Simulation summary

dissociation of adsorbed N$_{2}$O into adsorbed NO and N on CO-precovered Ir(111) (7.8 CO per nm²), periodic surface cell of 1.03 square nanometres
functional: RPBE//rev-vdW-DF2
remark: the barrier may be too high, as the path starts above the reactants' lowest state; the layer rearranges into a higher form than its reference, and a lower one may exist
reverse activation barrier from the separately adsorbed products: 1.36 eV
energy of the transition state relative to the gas-phase reactant: 1.66 eV
energy of the transition state less that on the clean surface, both relative to the gas: 1.07 eV

H loss from adsorbed SiH$_{3}$Cl to give SiH$_{2}$Cl* and H* on the Ni/Si termination of NiSi(111) after preadsorption of 2.6 PF$_{3}$/nm², periodic surface cell of 1.16 square nanometres
functional: RPBE//rev-vdW-DF2
reverse activation barrier from the separately adsorbed products: 1.88 eV
energy of the transition state relative to the gas-phase reactant: 1.09 eV